Q: What does MS1 give for La2AgIn3 in P3m1?
A: The formation energy is -0.6 eV atom⁻¹.